Simulation summary

Task: estimate the r2SCAN+rVV10 result for Gd2SnO5 (space group R3m).
Answer: density 7.96 g/cm³, energy above competing phases 23 meV/atom and cohesive energy 6.42 eV/atom

Q: What does r2SCAN meta-GGA give for Zr<sub>2</sub>CuSi (space group #11)?
A: The density is 6.36 g/cm³, the energy above competing phases is 48 meV/atom, the cohesive energy is 5.59 eV/atom and the states at Fermi level is 0.71 per eV per atom.

Q: What does r2SCAN meta-GGA give for Ta<sub>4</sub>Si (space group #11)?
A: The volume is 17.0 Å³/atom.

Task: estimate the PBEsol+DMFT at 600 K with a fixed double counting, paramagnetic result for CaSc<sub>2</sub>Rh<sub>3</sub> (space group #123).
Answer: paramagnet's gap by DMFT 0.0 eV, mass enhancement by DMFT 1.04, electronic heat capacity coefficient γ by DMFT, per formula unit 5.2 mJ/(mol K²), largest instantaneous local moment along one axis by DMFT 1.16 μB and paramagnet's largest lasting local moment along one axis by DMFT 0.00 μB

Task: estimate the r2SCAN+rVV10 result for the (11-23) face of CdInSbTe (space group #160).
Answer: surface energy 0.39 J/m2

Q: What does r2SCAN+rVV10 give for LaAg<sub>3</sub>Sb<sub>2</sub> (space group #13)?
A: The formation energy is -0.50 eV/atom.

Task: estimate the r2SCAN+D4 result for the (0 0 1) face of Cu<sub>2</sub>WS<sub>7</sub> (space group #8).
Answer: surface energy 0.10 J/m2

Task: estimate the r2SCAN meta-GGA result for the (1 0 0) face of ordered In<sub>0.5</sub>Al<sub>0.5</sub>N (space group #33).
Answer: ionization potential 5.38 eV